DFT results

CuNaPaS3 (Cmcm, #63) by r2SCAN => V/N 22.1 A^3/atom